Calculated properties

Al5 Nb1 Ru6 [Immm], (001) facet, 19.1 Å film / SG4 (remark: doubtful: it includes the strain energy of another functional's geometry) / surface energy: 2.61 J/m2
Al7 Co1 [P2/m], copper-for-aluminum substitution (site 2 of 5), 1 in 28 / r2SCAN meta-GGA / density of states within about 0.4 eV of the Fermi level: 0.425 states/eV per atom
Fe1 Ta1 Ti2 [P4/mmm], neutral antisite titanium on the tantalum sublattice, 32-atom cell, from the pure elements / r²SCAN+rVV10 / formation energy: -0.06 eV
Cl1 O3 Se1 Tb1 [Pnma] / HISS / largest spin moment on one atom: 5.885 μB
Cl3 Fr1 Tl2 [I4/mmm] / SOGGA / computed widest gap near the Fermi level: 2.971 eV / computed gap between filled and empty levels: 2.971 eV
SrCaZr2N4 [Imma] / MACE-MPA-0 (machine-learned potential) / volume: 14.1 Å³/atom
Mo1 Si3 Ti4 [Cmmm] / r²SCAN+D3(BJ) / density of states within about 0.4 eV of the Fermi level: 0.720 states/eV per atom
Rh2PdSb [I4/mmm], Pt substituting for Rh, 1 in 16 / DFT (PBEsol) / density of states within about 0.4 eV of the Fermi level: 0.909 states/eV per atom
Ag5 Au4 [I4/mmm] / EAM (force field) / elastic constant C44: 49.97 GPa / Poisson's ratio (Hill average): 0.377 / longitudinal speed of sound in a polycrystal: 3.373 km/s / transverse speed of sound in a polycrystal: 1.499 km/s / elastic Debye temperature: 196.4 K
Al6 Ru1 Si2 [P31m], neutral antisite aluminum on the silicon sublattice, 27-atom cell, from the pure elements / HSE06 hybrid DFT (remark: doubtful: it includes the strain energy of another functional's geometry) / formation energy: 0.48 eV
Ta4Mo3 [I4/mmm], Hf substituting for Ta (14-fold site), 1 in 20 / PET-OMAD-S (machine-learned potential) / substitution energy: 0.49 eV
Mo1 Se4 Sn1, chlorine-for-selenium substitution (next to 2 Mo and 1 Sn) in a sheet, 1 in 24 / DFT (PBEsol) / work function: 5.26 eV
Ga1 Ge3 Ti2 [Pm] / OFR2 / density of states within about 0.4 eV of the Fermi level: 0.350 states/eV per atom
Sn6SiO8 [I-4m2], Li substituting for Sn, 1 in 12 / B1WC / computed gap between filled and empty levels: 0.000 eV
Ge1 La1 Rh1 [I41md], (100) facet, 8.7 Å film / HSE06 hybrid DFT / work function: 3.16 eV
SnSiGe2 [P-3m1], (10-10) surface, 14.3 Å film, hydrogen-capped / HSE06 hybrid DFT / computed band gap: 0.74 eV